alpha-germanium, W_Ge center, at the measured lattice, charge 0, spin 1, about Td symmetry, nucleus: Ge with 4 Ge at 2.45 Å, 4.03 Å from the atom with the most spin, mean of 12 alike; r2SCAN on HSE06 geometries (remark: the isotropic part lacks core polarization); ⁷³Ge isotropic HF parameter a -7.90 MHz; uniaxial part (A∥ − A_iso)/2 of the Ge-73 hyperfine tensor -0.49 MHz
tetragonal germanium oxide, vanadium substitutional on Ge, charge -1, spin 1, about D2h symmetry, nucleus: Ge with 6 O at 1.84 to 1.92 Å, 3.44 Å from the atom with the most spin, mean of 4 alike; DD-PBE0 on HSE06 geometries (remark: the isotropic part lacks core polarization); ⁷³Ge isotropic HF parameter a -3.57 MHz; uniaxial part (A∥ − A_iso)/2 of the Ge-73 hyperfine tensor -0.16 MHz